According to DFT-r2SCAN, an unsupported Ø 0.63 nm nanowire with [110] axial orientation, made of Al$_3$Os$_2$ (I4/mmm) (10 atoms/cell, cell formula Al$_6$Os$_4$) has a fraction of bulk bonds broken in the ideal cut (bond cutoff 3.2 Å) of 43 % and a proportion of under-coordinated atoms in the unrelaxed, as-cut geometry of 100 %.